Simulation summary

An Al atom occupying a Ge lattice site in Ba2GeSb4S10 (space group #135) (at the chemical potential limit most favorable to the defect) was studied in r2SCAN+rVV10 with HSE06 band edges, where its formation energy with Fermi level in mid gap equals 0.17 eV.

Within DFT-r2SCAN, the (110) surface of YCr4Al8 (space group I4/mmm) (ending in half a plane of Cr over 2 Al) is found to have a surface energy of 1.78 J/m2.

Al at infinite dilution in Re3As7 (space group #229) was studied in DFT-r2SCAN (remark: it replaces As; with a chemical potential of 0.0 eV for the replaced atom), where its heat of solution from its element equals -1.86 eV.

Within r2SCAN+rVV10, PdV2Te6 (space group #12) is found to have a layer thickness between outermost nuclei of 3.68 Å, a layer spacing in the crystal of 6.07 Å and a shortest contact between layers of 3.71 Å.